ωB97X-D3(BJ) gives the homogeneous gas reaction in which PtHF5 and AlH3 swap ligands to yield PtH2F4 and AlH2F a Al-H distance (reacting bond in the second reactant) of 1.59 Å, a Al-H Mayer bond order (reacting bond in the second reactant) of 0.95 and a Hirshfeld charge on the Al in the second reactant of 0.49 e.